Calculations on CHCCHCHCHO(a) → CHCCHCHCO(a) + H(a) on the Mo(110) facet with r²SCAN+rVV10//rev-vdW-DF2 (remark: the same calculation in rev-vdW-DF2 missed its lab check) yield an energy barrier for the surface reaction from the adsorbed initial state of 0.28 eV and an apparent activation barrier, referenced to the gas-phase reactant of -6.51 eV.